With DD-PBE0 on HSE06 geometries, we obtain for a pair made of a Li-on-Zn substitution and a Na-on-Zn substitution in wurtzite ZnO (charge -1, spin 1/2, about C1 symmetry, nucleus: Zn with 4 O at 1.95 to 1.99 Å, 1.99 Å from the atom with the most spin) (remark: the isotropic part lacks core polarization) a ⁶⁷Zn isotropic hyperfine interaction A_iso of -19.0 MHz and an axial hyperfine parameter b(⁶⁷Zn) (where A∥ = a + 2b) of -1.91 MHz.